First-principles data

According to r2SCAN, glaserite-type Rb1.5Na0.5RuO4 has a computed bandgap of 1.3 eV.